DFT results

r2SCAN+rVV10 run on BiAsS3 (space group Pnma), (001) face, slab thickness = 19.5 Å finished: surface energy = 0.30 J/m^2
HSE06+D3(BJ) run on Hf2TaS5Te (space group P1), Se_S (site 2 of 5), site fraction 1/20 (remark: doubtful: it includes the strain energy of another functional's geometry) finished: energy of substitution = 0.25 eV
r2SCAN+rVV10 run on GaAl2Te3 (space group C2/m) finished: electron effective mass m* = 0.36 m_e
GGA-PBEsol run on chromium aluminum carbide (Cr2AlC) (space group R-3m), Sn_Al, site fraction 1/7 finished: a = 2.829 Å, cell parameter along the c axis = 19.31 Å, mean dopant–neighbour distance over the 12 closest atoms = 2.814 Å, change in average atomic volume = 1.670 %
SevenNet-l3i5 (machine-learned potential) run on LaScNiP2 (space group P63mc), neutral La vacancy, 30-atom cell, from the pure elements finished: defect formation enthalpy ΔH_f = 3.79 eV
GGA-PBEsol run on RhGaO4 (space group I41md) finished: elastic constant C33 = 436.5 GPa, elastic constant C44 = 100.1 GPa, isotropic Poisson ratio (VRH) = 0.332, speed of sound (longitudinal, polycrystalline) = 7.278 km/s, aggregate shear-wave velocity V_S = 3.652 km/s, θ_D^el = 563.1 K
WC run on Fe3Ni2Pd3 (space group Cmmm) (remark: doubtful: it includes the strain energy of another functional's geometry) finished: ΔH_mix relative to Fe3Pd5 (Cmmm) and Fe3Ni5 (Cmmm) = 31.63 meV per atom
N12 run on BaSr2Zn, (110) thin film, roughly 8 angstroms thick, using the ordered phase's crystallographic axes finished: mean density of states in a window of roughly ±0.2 eV centred on E_F = 1.183 states/eV per atom
HSE12s run on ScZrZn2 (space group Fm-3m), Zn_Sc^0, 32 atoms per supercell finished: mean density of states in a window of roughly ±0.4 eV centred on E_F = 0.591 states/eV per atom
r²SCAN run on SiGe (space group P1), V_Ge^0 (site 2 of 7), 28 atoms per supercell finished: largest displacement magnitude among host-lattice atoms = 2.238 Å
r²SCAN run on Ca4Mg (space group P-421c) finished: mean atomic volume = 39.8 Å^3/atom
r²SCAN run on CsAcTe2 (space group R-3m), Sb_Te, 12.5% Sb doping finished: a = 4.893 Å, cell parameter along the c axis = 27.11 Å, change in average atomic volume = 0.298 %